{"formula": "one Si atom on free-standing monolayer h-BN, 21.8° tilt grain boundary (pentagons and heptagons, B–B bonds)", "case": "as landed from below on the face-asymmetric relaxed defect (upper side defined)", "xc": "HSE06-D3(BJ) on r2SCAN+rVV10 geometries", "remark": "the gap may be that of the cell's other boundary", "calculated HOMO–LUMO gap at the Γ point in a periodic sheet of 96 atoms [eV]": 2.97}